First-principles data

A C dopant on a N site adjacent to a C dopant on a N site in wurtzite aluminium nitride (charge -1, spin 1/2, about Cs symmetry, nucleus: Al with 1 C at 1.91 Å and 3 N at 1.91 to 1.93 Å, 1.91 Å from the atom with the most spin) was studied in r2SCAN on HSE06 geometries, where its ²⁷Al nuclear quadrupole coupling constant (NQCC) equals -7.75 MHz and its Voronoi atomic spin population ρ equals 0.001 electrons.